Calculated properties

rev-vdW-DF2 run on Si3H8 adsorbed on Ru/Si-terminated CsCl-type RuSi(110) precovered with 1.2 dmbd per nm², 1.7 nm² cell, dmbd: 2,3-dimethylbutadiene (remark: this method missed its lab check on clean surfaces; an adsorbate has partly split; it may split as it lands; the clean surface's cell may differ in width) finished: change in E_ads with respect to the pristine surface (positive = less strongly bound) = 0.17 eV